Simulation summary

formula & symmetry & method & result \\
\hline
Ba2SnS4 & P21/c & r2SCAN+rVV10 & effective mass m_n* for electrons 6° away from [101] 0.40 m_e; electron effective mass along [010] 0.50 m_e; effective mass m_n* for electrons 15° away from [10−1] 0.80 m_e \\
Cs2MgZnP2 & Ibam & r2SCAN+rVV10 & Cs 5p orbital occupancy per atom 5.9; centroid of the occupied Cs 5p PDOS (E_VBM = 0) -9.61 eV; Zn 3d orbital occupancy per atom 10; centroid of the occupied Zn 3d PDOS (E_VBM = 0) -6.52 eV; P 3p orbital occupancy per atom 4.9; centroid of the occupied P 3p PDOS (E_VBM = 0) -1.66 eV \\